{"formula": "Au1 Tl2", "sg": "No. 140", "case": "r²SCAN geometry", "xc": "r2SCAN+SOC", "⟨vF⟩ [×10⁵ m/s]": 8.71}
{"formula": "WCoP", "sg": "Pnma", "case": "r2SCAN structure, axes b < a < c", "xc": "HSE06", "⟨vF⟩ [×10⁵ m/s]": 3.88}
{"formula": "ZrCuSiP", "sg": "P4/nmm", "case": "r2SCAN structure", "xc": "r2SCAN+SOC", "⟨vF⟩ [×10⁵ m/s]": 6.92}
{"formula": "Au3 Lu1", "sg": "No. 59", "case": "DFT-r2SCAN optimised structure, a0 < c0 < b0", "xc": "LAK", "⟨vF⟩ [×10⁵ m/s]": 8.68}
{"formula": "Ge2 Sc1", "sg": "No. 63", "case": "r²SCAN geometry, c < a < b setting", "xc": "r2SCAN+SOC", "⟨vF⟩ [×10⁵ m/s]": 8.13}
{"formula": "La4RuCd", "sg": "F-43m", "case": "r2SCAN structure", "xc": "PBEsol", "⟨vF⟩ [×10⁵ m/s]": 1.49}
{"formula": "I2 La2 Te1", "sg": "No. 166", "case": "r²SCAN geometry", "xc": "PBEsol", "remark": "without dispersion, so weakly bound layers or chains may lie too far apart", "⟨vF⟩ [×10⁵ m/s]": 4.33}
{"formula": "Ca1 Mg1 Pd1", "sg": "No. 62", "case": "crystal structure from r2SCAN, cell edges b, a, c in order of increasing length", "xc": "LAK", "⟨vF⟩ [×10⁵ m/s]": 7.04}
{"formula": "Lu1 Pd2 Sn1", "sg": "No. 225", "case": "r²SCAN geometry", "xc": "r2SCAN", "⟨vF⟩ [×10⁵ m/s]": 6.73}
{"formula": "La5RuPb3", "sg": "P63/mcm", "case": "r2SCAN structure", "xc": "HSE06", "⟨vF⟩ [×10⁵ m/s]": 3.01}
{"formula": "B2 Co2 La1", "sg": "No. 139", "case": "r²SCAN geometry", "xc": "r2SCAN", "⟨vF⟩ [×10⁵ m/s]": 4.39}
{"formula": "Y2CH2", "sg": "P-3m1", "case": "r2SCAN structure", "xc": "r2SCAN", "⟨vF⟩ [×10⁵ m/s]": 4.07}
{"formula": "Al1 Ni4 Zr5", "sg": "No. 83", "case": "r²SCAN geometry", "xc": "PBEsol", "⟨vF⟩ [×10⁵ m/s]": 2.76}
{"formula": "Cu1 Ge2 Hf1", "sg": "No. 129", "case": "r²SCAN geometry", "xc": "r2SCAN", "⟨vF⟩ [×10⁵ m/s]": 6.71}
{"formula": "Ag2 Sc1", "sg": "No. 139", "case": "r²SCAN geometry", "xc": "PBEsol", "⟨vF⟩ [×10⁵ m/s]": 6.14}
{"formula": "Bi2 Pd2 Sr1", "sg": "No. 129", "case": "r²SCAN geometry", "xc": "PBEsol", "remark": "without dispersion, so weakly bound layers or chains may lie too far apart", "⟨vF⟩ [×10⁵ m/s]": 5.73}
{"formula": "Ge3 Sc5", "sg": "No. 193", "case": "r²SCAN geometry", "xc": "PBEsol", "⟨vF⟩ [×10⁵ m/s]": 2.03}
{"formula": "Ge1 Pt3", "sg": "No. 140", "case": "r²SCAN geometry", "xc": "r2SCAN+SOC", "remark": "the lattice has imaginary phonons at 295 K in one or more functionals", "⟨vF⟩ [×10⁵ m/s]": 2.81}
{"formula": "Ge3 Ir1 Sr1", "sg": "No. 107", "case": "r²SCAN geometry", "xc": "r2SCAN+SOC", "⟨vF⟩ [×10⁵ m/s]": 6.37}
{"formula": "HfGa2", "sg": "I41/amd", "case": "r2SCAN structure", "xc": "r2SCAN+SOC", "⟨vF⟩ [×10⁵ m/s]": 6.30}
{"formula": "TiBe12", "sg": "I4/mmm", "case": "r2SCAN structure", "xc": "HSE06", "⟨vF⟩ [×10⁵ m/s]": 7.62}
{"formula": "B2 Ir3 Lu1", "sg": "No. 191", "case": "r²SCAN geometry", "xc": "r2SCAN", "⟨vF⟩ [×10⁵ m/s]": 6.15}
{"formula": "Ba1 Si2 Zn2", "sg": "No. 139", "case": "r²SCAN geometry", "xc": "PBEsol", "⟨vF⟩ [×10⁵ m/s]": 8.27}
{"formula": "L12 ScRh₃", "case": "r²SCAN geometry", "xc": "r2SCAN", "⟨vF⟩ [×10⁵ m/s]": 5.44}